Calculated properties

[HSE06@PBE] 6H-ZnS, (0001) plane strained biaxially by -4.5%: calculated min. direct gap = 3.164 eV [measured: unstrained ZnS (6H, P63mc): band gap = 3.84 eV]
[HSE06@PBE] monoclinic ordered Sn₀.₂₅Si₀.₇₅O₂ (space group C2/m): calculated min. direct gap = 5.035 eV